At the PET-MAD-S 1.6 (machine-learned potential) level, B2 LaMg (space group Pm-3m) shows a bulk modulus K of 33 GPa.